Simulation summary

| compound | symmetry | case | functional | remark | result |
|---|---|---|---|---|---|
| ZnSnPSb | I212121 | O substituting for P, 1 in 8 | MACE-MPA-0 (machine-learned potential) | - | substitutional energy -1.46 eV |
| RuTi6Si11 | P1, No. 1 | distant dopant pair | hybrid DFT (HSE06) | doubtful: it includes the strain energy of another functional's geometry | E_int of the pair (< 0 for attraction) -0.247 eV |
| Ni2Ti | P6_3/mmc, No. 194 | (10-10) surface, film thickness 8.1 Å | r2SCAN+rVV10 | - | D(E) averaged from about 0.2 eV below to about 0.2 eV above EF 1.288 states/eV per atom |
| VCaNaO4 | Cmcm, No. 63 | point defect Mo_V, 1 out of 4 | DFT (r2SCAN) | - | total spin moment per cell 1 μ_B |
| Ba2SrNBi | P4/mmm, No. 123 | neutral point defect v_Sr, 30-atom host supercell, chemical potentials taken from the elemental phases | PBEsol+D3(BJ) | doubtful: it includes the strain energy of another functional's geometry | energy of formation 3.10 eV |
| InCuPd2 | P3m1, No. 156 | (11-20) surface, film thickness 8.7 Å | DFT (r2SCAN) | - | D(E) averaged from about 0.2 eV below to about 0.2 eV above EF 0.408 states/eV per atom |
| Bi2AuAs | R3m, No. 160 | - | DFT (r2SCAN) | - | a 4.049 Å; c 22.26 Å |
| Ga8RhSc2 | Cmmm, No. 65 | neutral point defect v_Ga (site 2 of 3), 33-atom host supercell | DFT-LDA | - | D(E) averaged from about 0.4 eV below to about 0.4 eV above EF 0.359 states/eV per atom |
| In3GaN2As2 | Cm | (010) surface, 9.6 Å film | DFT (r2SCAN) | - | average nearest-neighbor distance 2.163 Å; distance between the top and bottom atomic planes of the slab 8.895 Å; minimum nearest-neighbour distance 1.848 Å |
| FeRuLaSi2 | I-4m2, No. 119 | - | MACE-MPA-0 (machine-learned potential) | - | bulk elastic modulus 120 GPa |
| Zn15Cu | P-6m2, No. 187 | neutral point defect O_i, in the zinc-rich limit, using a cell of 48 atoms | hybrid DFT (HSE06) | doubtful: it includes the strain energy of another functional's geometry | energy of formation -0.93 eV |
| CrNaF6 | Fm-3m, No. 225 | (001) surface, film thickness 4.1 Å | hybrid DFT (HSE06) | - | net magnetization 0.12 μB/atom |
| Mg6CuZn | I4/mmm | (100) surface, 4.4 Å film | hybrid DFT (HSE06) | doubtful: it includes the strain energy of another functional's geometry | surface energy σ 0.77 J m-2 |
| MgCu2SnSe4 | Pmn21 | (110) surface, 10.6 Å film | DFT (PBEsol) | - | electron affinity 4.29 eV |
| LaRu2GeN | Cmcm | (100) surface, 7.9 Å film | hybrid DFT (HSE06) | doubtful: it includes the strain energy of another functional's geometry | surface energy σ 1.78 J m-2 |
| TiNb2Mo | Fm-3m | Sn substituting for Nb, 1 in 32 | DFT (PBEsol) | - | D(E) averaged from about 0.4 eV below to about 0.4 eV above EF 1.282 states/eV per atom |
| Pb5S2Se3 | Immm | (010) surface, 12.1 Å film | hybrid DFT (HSE06) | - | calculated E_gap 1.69 eV |
| SrCaSb | I4/mmm | - | DFT (r2SCAN) | - | a 4.892 Å; c 17.34 Å |
| BaSrRhGe | R3m | Ca substituting for Sr, 1 in 7 | DFT (PBEsol) | - | D(E) averaged from about 0.4 eV below to about 0.4 eV above EF 0.917 states/eV per atom |
| Al5InSb6 | Pm, No. 6 | point defect Ge_Sb (site 6 of 6), 1 out of 12 | DFT (r2SCAN) | - | substitutional energy 1.07 eV |
| Co2AlGe | P4/mmm | Si substituting for Ge, 1 in 8 | r2SCAN+rVV10 | - | D(E) averaged from about 0.4 eV below to about 0.4 eV above EF 0.476 states/eV per atom |
| Ru3NbSi2 | P4/mmm, No. 123 | - | hybrid DFT (HSE06) | doubtful | D(E) averaged from about 0.4 eV below to about 0.4 eV above EF 0.387 states/eV per atom |
| corundum-type divanadium trioxide | R-3c, No. 167 | point defect Mo_V, 1 out of 16 | r2SCAN+rVV10 | doubtful | D(E) averaged from about 0.4 eV below to about 0.4 eV above EF 0.441 states/eV per atom; spin polarization near EF 96.47 %; total spin moment per cell 27 μ_B; largest single-site spin moment (m_max) 1.660 μ_B |
| MoTa3 | Pmma, No. 51 | neutral point defect v_Ta (site 1 of 3), 32-atom host supercell | DFT (PBEsol) | - | D(E) averaged from about 0.4 eV below to about 0.4 eV above EF 1.050 states/eV per atom |